Simulation summary

Q: What does PBEsol on HSE06 geometries give for Pt in an interstitial position in α-quartz SiO$_{2}$ (P3$_{2}$21, No. 154) (charge -1, spin 1/2, about C1 symmetry, nucleus: O with 2 Si at 1.60 to 1.63 Å, 3.17 Å from the atom with the most spin) (remark: this charge is never the stable one)?
A: The isotropic ¹⁷O hyperfine constant A$_{iso}$ is -11.9 MHz, the anisotropic ¹⁷O hyperfine coupling constant b (A∥ = a + 2b) is -2.00 MHz, the ¹⁷O quadrupolar coupling constant C$_{Q}$ is -5.30 MHz and the net unpaired spin inside the atomic Voronoi polyhedron is 0.019 electrons.

Q: What does HSE give for Y on Hf's site in monoclinic HfO2 (P21/c) (charge 0, spin 1/2, about C1 symmetry, nucleus: O with 2 Hf at 2.14 to 2.16 Å and 1 Y at 2.37 Å, with the most spin) (remark: a lower, rearranged state exists)?
A: The isotropic ¹⁷O hyperfine constant A$_{iso}$ is -43.9 MHz, the anisotropic ¹⁷O hyperfine coupling constant b (A∥ = a + 2b) is -119 MHz, the ¹⁷O quadrupolar coupling constant C$_{Q}$ is -14.3 MHz, the asymmetry of the EFG tensor is 0.29, the net unpaired spin inside the atomic Voronoi polyhedron is 0.798 electrons and the PAW-sphere s spin population of the atom is 0.011 electrons.